Task: estimate the MACE-MPA-0 (machine-learned potential) result for an orthorhombic AlCo3Mn2(100) slab [Cmmm, #65] (7.9 Å film).
Answer: surface energy 2.06 J/m²